## LaYGa2Al2 (No. 164)
PET-OMat-S (machine-learned potential) results
elastic stiffness coefficient c44: 55.77 GPa
ν_VRH: 0.240
isotropic aggregate VP: 4.695 km/s
polycrystalline shear wave velocity: 2.747 km/s
elastic-constant Debye temperature TD: 319.1 K

## Ta5ZrCN2 (P3m1)
PET-OMat-S (machine-learned potential) results
elastic stiffness coefficient c44: 94.68 GPa
ν_VRH: 0.306
isotropic aggregate VP: 5.159 km/s
polycrystalline shear wave velocity: 2.728 km/s
elastic-constant Debye temperature TD: 376.2 K

## zircon-type TiSiO4
r²SCAN results
elastic stiffness coefficient c44: 114.1 GPa
maximum phonon frequency at Γ (simulation cell): 1030 1/cm
ν_VRH: 0.303
isotropic aggregate VP: 9.957 km/s
polycrystalline shear wave velocity: 5.291 km/s
elastic-constant Debye temperature TD: 825.1 K

## KClF2 (No. 166)
SevenNet-l3i5 (machine-learned potential) results
elastic stiffness coefficient c44: 2.11 GPa
ν_VRH: 0.374

## Rb4ZnSb2 (R-3m)
PET-OMAD-S (machine-learned potential) results
elastic stiffness coefficient c44: 4.59 GPa
ν_VRH: 0.264
isotropic aggregate VP: 2.518 km/s
polycrystalline shear wave velocity: 1.426 km/s
elastic-constant Debye temperature TD: 132.0 K

## BaLaCd2Zn2 (No. 164)
PET-OMAD-S (machine-learned potential) results
elastic stiffness coefficient c44: 11.22 GPa
ν_VRH: 0.299
isotropic aggregate VP: 3.075 km/s
polycrystalline shear wave velocity: 1.646 km/s
elastic-constant Debye temperature TD: 182.9 K

## RbZn2AlS4 (No. 121)
PET-MAD-S 1.6+D3(BJ) (machine-learned potential) results
elastic stiffness coefficient c44: 20.79 GPa
ν_VRH: 0.357
isotropic aggregate VP: 4.543 km/s
polycrystalline shear wave velocity: 2.139 km/s
elastic-constant Debye temperature TD: 255.3 K

## Gd3GaO (No. 115)
GGA-PBEsol results
elastic stiffness coefficient c44: 43.74 GPa
maximum phonon frequency at Γ (simulation cell): 432.4 1/cm
largest local magnetic moment (spin contribution): 6.904 Bohr magnetons
ν_VRH: 0.253
isotropic aggregate VP: 4.171 km/s
polycrystalline shear wave velocity: 2.399 km/s

## ordered SrGa0.5Al3.5 (No. 115)
SevenNet-0 (machine-learned potential) results
elastic stiffness coefficient c44: 13.11 GPa
ν_VRH: 0.373
isotropic aggregate VP: 4.542 km/s
polycrystalline shear wave velocity: 2.044 km/s
elastic-constant Debye temperature TD: 243.6 K

## KGeH3 (No. 160)
GGA-PBEsol results
elastic stiffness coefficient c44: 7.16 GPa

## In4GaAlN6 (No. 156)
GFN1-xTB (tight binding) results
elastic stiffness coefficient c44: 26.28 GPa
ν_VRH: 0.327
Vickers hardness HV from an empirical formula: 4.862 GPa
isotropic aggregate VP: 4.711 km/s
polycrystalline shear wave velocity: 2.387 km/s
elastic-constant Debye temperature TD: 318.3 K

## Ta2ZrN3 (No. 194)
PET-MAD-S 1.6 (machine-learned potential) results
elastic stiffness coefficient c44: 211.0 GPa
ν_VRH: 0.223
isotropic aggregate VP: 6.250 km/s
polycrystalline shear wave velocity: 3.730 km/s
elastic-constant Debye temperature TD: 547.3 K